DFT results

BiSbI₂Br₄, two-dimensional crystal by DFT (PBE) (remark: doubtful: the cell and its end members may not have kept one structure) → energy of mixing from BiSbI6 and BiSbBr6 as such sheets 1.204 meV/atom